{"formula": "Co2Ni3Si10", "sg": "I4/mmm", "case": "Ge substitutional on Si (site 1 of 3), dopant: Ge, 2.5%", "xc": "DFT-r2SCAN", "density of states within about 0.4 eV of the Fermi level [states/eV per atom]": 0.160}
{"formula": "La2AsSe", "sg": "P4/mmm", "case": "P substituting for Se, 1 in 8", "xc": "DFT-PBEsol", "density of states within about 0.4 eV of the Fermi level [states/eV per atom]": 0.363}
{"formula": "ZrNi3Ge2", "sg": "P63/mmc", "case": "neutral Ni monovacancy (7-fold site), 36 atoms per supercell", "xc": "DFT-HSE06", "density of states within about 0.4 eV of the Fermi level [states/eV per atom]": 0.460}
{"formula": "TaNb6MoC4", "sg": "P3m1", "case": "neutral Nb on the Mo site, 48 atoms per supercell", "xc": "DFT-HSE06", "density of states within about 0.4 eV of the Fermi level [states/eV per atom]": 0.278}
{"formula": "V3Te2", "sg": "I4/mmm", "xc": "rVV10", "density of states within about 0.4 eV of the Fermi level [states/eV per atom]": 0.757}
{"formula": "LaGa6", "sg": "P4/nbm", "case": "In substituting for Ga (5-fold site), 1 in 24", "xc": "DFT-HSE06", "density of states within about 0.4 eV of the Fermi level [states/eV per atom]": 0.190}
{"formula": "Sc9HfAl2", "sg": "P4/mmm", "xc": "DFT-r2SCAN", "density of states within about 0.4 eV of the Fermi level [states/eV per atom]": 1.234}
{"formula": "CaIn2Ga2", "sg": "I4/mmm", "case": "neutral In monovacancy, 25 atoms per supercell", "xc": "DFT-PBEsol", "density of states within about 0.4 eV of the Fermi level [states/eV per atom]": 0.367}
{"formula": "Zr3S3Se2Te", "sg": "P3m1", "xc": "HISS", "density of states within about 0.4 eV of the Fermi level [states/eV per atom]": 0.162}
{"formula": "Pd2Au", "sg": "I4/mmm", "case": "Zr substitutional on Au, 1 of 9 replaced", "xc": "DFT (LDA)", "density of states within about 0.4 eV of the Fermi level [states/eV per atom]": 1.014}
{"formula": "Au5Ag6Ga", "sg": "C2/m", "xc": "DFT-HSE06", "density of states within about 0.4 eV of the Fermi level [states/eV per atom]": 0.244}
{"formula": "Ba3Ag8Ga3", "sg": "P-1", "xc": "r2SCAN+SOC", "density of states within about 0.4 eV of the Fermi level [states/eV per atom]": 0.476}
{"formula": "Nb3Te4", "sg": "P63/m", "case": "Cu substitutional on Nb, 1 of 12 replaced", "xc": "rev-vdW-DF2", "density of states within about 0.4 eV of the Fermi level [states/eV per atom]": 0.455}
{"formula": "HfZr4Nb2N7", "sg": "Cm", "case": "neutral N monovacancy (site 4 of 7), 42 atoms per supercell", "xc": "r2SCAN+SOC", "density of states within about 0.4 eV of the Fermi level [states/eV per atom]": 0.328}
{"formula": "AgRa2ReS6", "sg": "Fm-3m", "xc": "OFR2", "density of states within about 0.4 eV of the Fermi level [states/eV per atom]": 0.767}
{"formula": "SrIr2SnSb", "sg": "P4/nmm", "case": "As substitutional on Sn, dopant: As, 12.5%", "xc": "DFT-r2SCAN", "density of states within about 0.4 eV of the Fermi level [states/eV per atom]": 0.540}